ordered Hf0.5Ti2.5Sn2 in P4/m, no. 83, under biaxial strain of +1.5% in the (001) plane by HSE06 => DOS within ~0.2 eV of EF 0.584 states/eV per atom
Sn6ScCa in P4/mmm, no. 123 by r2SCAN => DOS within ~0.2 eV of EF 0.378 states/eV per atom
Ru2Fe2Ti2ZrHf in P-4m2, no. 115 by PBEsol => DOS within ~0.2 eV of EF 0.307 states/eV per atom, modulus of rigidity (Hill average) 89.28 GPa, Young's modulus (Voigt–Reuss–Hill average) 233.7 GPa, c11 315.2 GPa, c12 179.1 GPa, c13 116.3 GPa
In7Te in Fm-3m, no. 225 by optB88-vdW (remark: doubtful: the k-mesh, or the interpolation on it, may be too coarse) => DOS within ~0.2 eV of EF 0.382 states/eV per atom
CoFeVGe in P4mm, no. 99 by BLYP+SOC => DOS within ~0.2 eV of EF 0.856 states/eV per atom, highest spin moment of any atom 0.962 Bohr magnetons, largest magnitude of the atomic orbital moment μL 0.037 Bohr magnetons
PdPt5Ta4 in P4/mmm, no. 123, at the lattice parameters of V4Pt5Pd by HSE06 => DOS within ~0.2 eV of EF 0.383 states/eV per atom
SnIn7Ba2 in P-4m2, no. 115, at 0.5 gigapascals by LDA (remark: doubtful) => DOS within ~0.2 eV of EF 0.292 states/eV per atom
Ta2HfC in Cmmm, no. 65 by r2SCAN => DOS within ~0.2 eV of EF 0.481 states/eV per atom, Fermi velocity averaged over the Fermi surface 4.650 10⁵ m/s
Ni3Co in I4/mmm, no. 139 by r2SCAN => DOS within ~0.2 eV of EF 1.146 states/eV per atom, Fermi velocity averaged over the Fermi surface 2.796 10⁵ m/s, spin polarization near the Fermi level -76.81 %, modulus of rigidity (Hill average) 99.49 GPa, Young's modulus (Voigt–Reuss–Hill average) 259.5 GPa, c11 285.7 GPa
BaAgGa3 in I4mm by PBEsol+SOC => DOS within ~0.2 eV of EF 0.421 states/eV per atom
Sn2InNi2 in P3m1, no. 156 by rSCAN => DOS within ~0.2 eV of EF 0.473 states/eV per atom
TiRhCoTl in I-4m2, on the lattice of TiRhCoCd by revTPSS => DOS within ~0.2 eV of EF 0.414 states/eV per atom, Fermi velocity averaged over the Fermi surface 3.635 10⁵ m/s, spin polarization near the Fermi level 78.67 %, highest spin moment of any atom 1.012 Bohr magnetons
Ru4WTi5 in P4/mmm, no. 123 by r2SCAN => DOS within ~0.2 eV of EF 0.406 states/eV per atom
Hg4La2Ba in Immm, no. 71 by MGGAC => DOS within ~0.2 eV of EF 0.920 states/eV per atom
MgInB4 in P6/mmm by mBEEF => DOS within ~0.2 eV of EF 0.154 states/eV per atom
Y5C in R-3m, no. 166, under uniaxial strain of +2.4% in the [1-100] direction by r2SCAN => DOS within ~0.2 eV of EF 1.170 states/eV per atom, strain energy per atom 4.150 meV/atom, uniaxial stress (+ tensile, − compressive) 1.931 GPa
Al2Ga2Lu in I4/mmm, no. 139, ε_biax = +2% in the (001) plane, all other strains zero by HSE06 => DOS within ~0.2 eV of EF 0.311 states/eV per atom
Nb2CSe2 in R-3m, no. 166, initial symmetry C2/m by LDA => DOS within ~0.2 eV of EF 0.228 states/eV per atom
BiNiPd6 in P4/mmm, no. 123, under uniaxial strain of +1% in the [001] direction by MS-B86bl => DOS within ~0.2 eV of EF 1.144 states/eV per atom, spin polarization near the Fermi level -34.94 %, highest spin moment of any atom 1.137 Bohr magnetons
WCrO3 in R-3c, no. 167 by LDA => DOS within ~0.2 eV of EF 0.681 states/eV per atom, spin polarization near the Fermi level 26.67 %, highest spin moment of any atom 3.945 Bohr magnetons
Ga3Rh4Zr in R-3m, no. 166 by PBEsol => DOS within ~0.2 eV of EF 0.565 states/eV per atom
AlPt2Y in P6_3/mmc, no. 194 by HSE06 => DOS within ~0.2 eV of EF 0.411 states/eV per atom, modulus of rigidity (Hill average) 45.31 GPa, Young's modulus (Voigt–Reuss–Hill average) 122.3 GPa, c11 200.5 GPa, c12 134.9 GPa, c13 92.54 GPa
AsS in P63/mmc by r2SCAN+D3(BJ) => DOS within ~0.2 eV of EF 0.431 states/eV per atom, Fermi velocity averaged over the Fermi surface 9.574 10⁵ m/s, total energy with respect to the C2/c structure 510.8 meV/atom
ZnSb2 in P-3m1, no. 164 by r2SCAN => DOS within ~0.2 eV of EF 0.408 states/eV per atom, Fermi velocity averaged over the Fermi surface 8.984 10⁵ m/s